Simulation summary

clean Ru(0001), reaction [C4H10O3P]H* + RuCp2 → [C4H10O3P]Ru(C5H5)* + CpH (RuCp2 = bis(cyclopentadienyl)ruthenium) at a full inhibitor layer of butylphosphonic acid (bound by BuPO3H2 → PC4H10O3* + ½ H2; 5.7 per nm²), less one molecule per cell,, in-plane cell area 1.57 nm², pressure of the gas 10 Pa; transition-state theory on rev-vdW-DF2//r2SCAN+rVV10 (remark: not checked against measurements; from a constrained structure, not a true saddle; the final products' energy is unknown; the reference layer relaxed to a lower form; with estimated vibrations); log10 of the net rate per site in s⁻¹, ignoring competing reactions (150 °C): -35.6; log10 of the net rate per site in s⁻¹, ignoring competing reactions (250 °C): -28.8; log10 of the net rate per site in s⁻¹, ignoring competing reactions (350 °C): -24.2
model SiOCH: methylated a-SiO2, 2.8 Si-CH3 nm⁻², 1.4 OH nm⁻², reaction O-H* + RuCp2 → O-Ru(C5H5)* + CpH (RuCp2 = bis(cyclopentadienyl)ruthenium), in-plane cell area 1.45 nm², pressure of the gas 10 Pa; transition-state theory on ωB97M-V//r2SCAN+rVV10 (remark: r2SCAN+rVV10 missed its lab check on sticking probabilities; a lower path may exist; one patch of a glass that a learned potential made; the slab may have a lower form); log10 of the net rate per site in s⁻¹, ignoring competing reactions (150 °C): -20.0; log10 of the net rate per site in s⁻¹, ignoring competing reactions (250 °C): -15.8; log10 of the net rate per site in s⁻¹, ignoring competing reactions (350 °C): -13.3; log10 of the net rate per site in s⁻¹, ignoring competing reactions (450 °C): -11.4
Cu2O(100) with 5.6 bridging OH per nm² (a model of copper's native oxide), reaction Hf(NMe2)4 → Hf(NMe2)3* + NMe2* (Hf(NMe2)4 = tetrakis(dimethylamido)hafnium) at a full inhibitor layer of acetic acid (bound by AcOH + OH* → C2H3O2* + H2O; 5.6 per nm²), 1.43 nm² cell, gas at 10 Pa; transition-state theory on rev-vdW-DF2//r2SCAN+rVV10 (remark: not checked against measurements; a surface atom is drawn up, over an unknown barrier; from a constrained structure, not a true saddle; in the adsorbed product the ligand only bridges to the surface; its electronic state is in doubt; the product can fall back, so it assumes a further step that takes 1 s; with estimated vibrations); log10 of the net rate per site in s⁻¹, ignoring competing reactions (150 °C): -40.6; log10 of the net rate per site in s⁻¹, ignoring competing reactions (250 °C): -36.6; log10 of the net rate per site in s⁻¹, ignoring competing reactions (350 °C): -33.8
clean Mo(110), reaction MoCp2H2 → MoH(C5H5)2* + H* (MoCp2H2 = bis(cyclopentadienyl)dihydridomolybdenum), in-plane cell area 1.12 nm², pressure of the gas 10 Pa; transition-state theory on rev-vdW-DF2//r2SCAN+rVV10 (remark: this method missed its lab check on sticking probabilities; a lower path may exist; the adsorbed molecule has a nearly broken bond; the product isn't quite the equation's; the saddle may be that of another motion); log10 of the net rate per site in s⁻¹, ignoring competing reactions (150 °C): 4.2; log10 of the net rate per site in s⁻¹, ignoring competing reactions (250 °C): 4.2; log10 of the net rate per site in s⁻¹, ignoring competing reactions (350 °C): 4.1; log10 of the net rate per site in s⁻¹, ignoring competing reactions (450 °C): 4.1
a-Si3N4 with 4.3 NH2/nm² and 4.3 NH/nm², reaction Ru(tmm)(CO)3 → Ru(tmm)(CO)2* + CO (Ru(tmm)(CO)3 = tricarbonyl(trimethylenemethane)ruthenium) at a full inhibitor layer of acetylacetone (enol) (bound by Hacac + NH2* → C5H7O2* + NH3; 3.4 per nm²), in-plane cell area 1.16 nm², pressure of the gas 10 Pa; transition-state theory on optB88-vdW//r2SCAN+rVV10 (remark: not checked against measurements; from a constrained structure, not a true saddle; its edge-sharing tetrahedra may be unusually reactive; one patch of a glass that a learned potential made; the final products' energy is unknown; the slab has a lower form; with estimated vibrations); log10 of the net rate per site in s⁻¹, ignoring competing reactions (150 °C): -69.4; log10 of the net rate per site in s⁻¹, ignoring competing reactions (250 °C): -56.2; log10 of the net rate per site in s⁻¹, ignoring competing reactions (350 °C): -47.2
amorphous Al2O3 surface bearing 7.2 OH groups per nm², reaction O-H* + Hf(NEtMe)4 → O-Hf(NEtMe)3* + HNEtMe (Hf(NEtMe)4 = tetrakis(ethylmethylamido)hafnium), in-plane cell area 2.22 nm², pressure of the gas 10 Pa; transition-state theory on rev-vdW-DF2//r2SCAN+rVV10 (remark: this method missed its lab check on sticking probabilities; an upper limit; includes a surface proton's move; no saddle was found; one patch of a glass that a learned potential made; the slab has a lower form; with estimated vibrations); log10 of the net rate per site in s⁻¹, ignoring competing reactions (150 °C): 4.1; log10 of the net rate per site in s⁻¹, ignoring competing reactions (250 °C): 4.1; log10 of the net rate per site in s⁻¹, ignoring competing reactions (350 °C): 4.0; log10 of the net rate per site in s⁻¹, ignoring competing reactions (450 °C): 4.0
bare Cu(111), reaction [C6H5S]* + RuO4 → [C6H5S]ORuO3* at a full inhibitor layer of benzenethiol (bound by PhSH → C6H5S* + ½ H2; 5.4 per nm²), less one molecule per cell,, 1.48 nm² cell, gas at 10 Pa; transition-state theory on rev-vdW-DF2//r2SCAN+rVV10 (remark: not checked against measurements; from a constrained structure, not a true saddle; the adsorbed precursor is ionized, so this holds only at about one per cell; the rate leaves out the wait in a deeper state, so may be far too fast; the top may be a constrained point on the way into the layer; with estimated vibrations); log10 of the net rate per site in s⁻¹, ignoring competing reactions (150 °C): -3.7; log10 of the net rate per site in s⁻¹, ignoring competing reactions (250 °C): -2.9; log10 of the net rate per site in s⁻¹, ignoring competing reactions (350 °C): -2.4
clean TiN(100) surface, reaction Ru(EtCp)(dmpd) → Ru(EtCp)* + dmpd* (Ru(EtCp)(dmpd) = (2,4-dimethylpentadienyl)(ethylcyclopentadienyl)ruthenium) at a full inhibitor layer of bis(dimethylamino)dimethylsilane (bound by SiMe2(NMe2)2 → SiC4H12N* + C2H6N*; 1.1 per nm²), less one molecule per cell,, in-plane cell area 1.78 nm², pressure of the gas 10 Pa; transition-state theory on r2SCAN+rVV10 (remark: not checked against measurements; from a constrained structure, not a true saddle; its electronic state is in doubt; with estimated vibrations); log10 of the net rate per site in s⁻¹, ignoring competing reactions (150 °C): -16.6; log10 of the net rate per site in s⁻¹, ignoring competing reactions (250 °C): -13.7; log10 of the net rate per site in s⁻¹, ignoring competing reactions (350 °C): -11.8
2×1-reconstructed Si(100) with both atoms of each dimer terminated by one H apiece, reaction Si-H* + SiH4 → Si-SiH3* + H2, in-plane cell area 1.18 nm², pressure of the gas 10 Pa; transition-state theory on optB88-vdW//r2SCAN+rVV10 (remark: r2SCAN+rVV10 missed its lab check on sticking probabilities; with estimated vibrations); log10 of the net rate per site in s⁻¹, ignoring competing reactions (150 °C): -25.3; log10 of the net rate per site in s⁻¹, ignoring competing reactions (250 °C): -20.1; log10 of the net rate per site in s⁻¹, ignoring competing reactions (350 °C): -16.5; log10 of the net rate per site in s⁻¹, ignoring competing reactions (450 °C): -13.9
clean W(110), reaction SiMe3(NEt2) → C7H18NSi* + H* (by C-H scission; SiMe3(NEt2) = (diethylamino)trimethylsilane), in-plane cell area 1.13 nm², pressure of the gas 10 Pa; transition-state theory on optB88-vdW//r2SCAN+rVV10 (remark: r2SCAN+rVV10 missed its lab check on sticking probabilities; assumes that the H is carried off); log10 of the net rate per site in s⁻¹, ignoring competing reactions (150 °C): 3.3; log10 of the net rate per site in s⁻¹, ignoring competing reactions (250 °C): 2.1; log10 of the net rate per site in s⁻¹, ignoring competing reactions (350 °C): 1.3; log10 of the net rate per site in s⁻¹, ignoring competing reactions (450 °C): 0.7
hydroxylated m-ZrO2(-111) slab carrying 4.5 bridging OH per nm², reaction O-H* + Ru(EtCp)2 → O-Ru(EtCp)* + EtCpH (Ru(EtCp)2 = bis(ethylcyclopentadienyl)ruthenium) at a full inhibitor layer of butanal (bound by butanal + H* → C4H9O*; 3.0 per nm²), less one molecule per cell,, in-plane cell area 1.33 nm², pressure of the gas 10 Pa; transition-state theory on optB88-vdW//r2SCAN+rVV10 (remark: not checked against measurements; an unconfirmed saddle; the separated products may be too high; with estimated vibrations); log10 of the net rate per site in s⁻¹, ignoring competing reactions (150 °C): -14.3; log10 of the net rate per site in s⁻¹, ignoring competing reactions (250 °C): -11.2; log10 of the net rate per site in s⁻¹, ignoring competing reactions (350 °C): -9.7
amorphous HfO2 surface bearing 6.7 OH groups per nm², reaction HfCp2Cl2 → HfC10H10Cl* + Cl* (HfCp2Cl2 = dichlorobis(cyclopentadienyl)hafnium), in-plane cell area 1.19 nm², pressure of the gas 10 Pa; transition-state theory on ωB97M-V//r2SCAN+rVV10 (remark: r2SCAN+rVV10 missed its lab check on sticking probabilities; one patch of a glass that a learned potential made; the product can fall back, so it assumes a further step that takes 1 s; the saddle covers only part of the step; with estimated vibrations); log10 of the net rate per site in s⁻¹, ignoring competing reactions (150 °C): -3.0; log10 of the net rate per site in s⁻¹, ignoring competing reactions (250 °C): -1.5; log10 of the net rate per site in s⁻¹, ignoring competing reactions (350 °C): -3.4; log10 of the net rate per site in s⁻¹, ignoring competing reactions (450 °C): -5.0
amorphous Si2N2O with 1.7 NH2, 3.4 OH and 3.4 NH per nm², reaction N-H* + SiH3Me → N-SiH2Me* + H2 (SiH3Me = methylsilane), 1.18 nm² cell, gas at 10 Pa; transition-state theory on r2SCAN+rVV10 (remark: this method missed its lab check on sticking probabilities; its edge-sharing tetrahedra may be unusually reactive; one patch of a glass that a learned potential made; the slab has a lower form; with estimated vibrations); log10 of the net rate per site in s⁻¹, ignoring competing reactions (150 °C): -13.5; log10 of the net rate per site in s⁻¹, ignoring competing reactions (250 °C): -10.9; log10 of the net rate per site in s⁻¹, ignoring competing reactions (350 °C): -9.1; log10 of the net rate per site in s⁻¹, ignoring competing reactions (450 °C): -7.8